DFT results

ScHfIrCo (F-43m), neutral Co-on-Sc antisite, 32-atom cell, from the pure elements by r2SCAN → formation energy 1.98 eV
Al$_{2}$NP (#31), neutral vacant nitrogen site, relative to the pure elements, supercell of 32 atoms by r2SCAN → formation energy 4.46 eV
Ga$_{7}$P$_{3}$As$_{2}$Sb$_{2}$ (#1), neutral vacant antimony site (site 2 of 2), relative to the pure elements, supercell of 28 atoms by LDA (remark: doubtful: it includes the strain energy of another functional's geometry) → formation energy 2.73 eV
In$_{7}$PAs$_{4}$Sb$_{2}$ (#1), neutral phosphorus on the arsenic site (site 4 of 4), relative to the pure elements, supercell of 28 atoms by HSE06 (remark: doubtful: it includes the strain energy of another functional's geometry) → formation energy 0.13 eV
Ge$_{11}$SiC$_{4}$ (#6), neutral interstitial silicon, relative to the pure elements, supercell of 48 atoms by r2SCAN (remark: doubtful) → formation energy 3.07 eV
K$_{2}$NaCdF$_{6}$ (#87), neutral vacant fluorine site (2-fold site), relative to the pure elements, supercell of 30 atoms by r2SCAN → formation energy 0.84 eV
CaNi4Sb2 (P42/mnm), neutral H interstitial, 28-atom cell, from the pure elements by r2SCAN → formation energy -0.23 eV
LaScAl$_{2}$ (#225), neutral lanthanum on the aluminum site, relative to the pure elements, supercell of 64 atoms by PET-MAD-S 1.6 (machine-learned potential) → formation energy 1.09 eV
Co$_{4}$PdNi$_{3}$ (#12), neutral nickel on the cobalt site (next to 9 Co and 3 Ni), relative to the pure elements, supercell of 32 atoms by PBEsol → formation energy -0.02 eV
LuCuO$_{2}$ (#194), neutral copper on the lutetium site, relative to the pure elements, supercell of 32 atoms by HSE06 → formation energy 9.50 eV
Hf2TiPt9 (P4/mmm), neutral Hf vacancy, 48-atom cell, from the pure elements by r2SCAN (remark: doubtful) → formation energy 3.83 eV
Ta$_{2}$Pt$_{2}$Se$_{5}$Te$_{3}$ (#156), neutral selenium on the tellurium site (site 2 of 3), relative to the pure elements, supercell of 36 atoms by rev-vdW-DF2 (remark: doubtful: it includes the strain energy of another functional's geometry) → formation energy -0.71 eV
Cu$_{9}$Al$_{2}$Ge (#123), neutral vacant copper site (site 1 of 4), relative to the pure elements, supercell of 48 atoms by r2SCAN+D3(BJ) → formation energy 0.66 eV
Ca$_{2}$MnRh$_{3}$ (#166), neutral rhodium on the manganese site, relative to the pure elements, supercell of 36 atoms by HSE06 (remark: doubtful: it includes the strain energy of another functional's geometry) → formation energy 0.17 eV
MgTe (P42/mnm), neutral Te vacancy, 32-atom cell, Mg-rich by PBEsol → formation energy 1.79 eV
TiWMoAl (#216), neutral titanium on the aluminum site, relative to the pure elements, supercell of 32 atoms by optB86b-vdW (remark: doubtful: it includes the strain energy of another functional's geometry) → formation energy -0.53 eV